First-principles data

compound & case & method & remark & transition-state energy relative to the adsorbed reactant [eV] & transition-state energy relative to the separately adsorbed products [eV] & ΔΔE_TS (covered − clean, each vs. gas phase) [eV] \\
\hline
NH$_3$* dissociation to NH$_2$* and H* on the Al/Co-terminated CoAl(110) surface at a preadsorbed I coverage of 3.3 nm⁻² & supercell area of 0.91 nm² & r2SCAN+rVV10//rev-vdW-DF2 & the same calculation in rev-vdW-DF2 missed its lab check on clean surfaces' barriers; the slab's lower magnetic state isn't used & 0.88 & 1.55 & -0.17 \\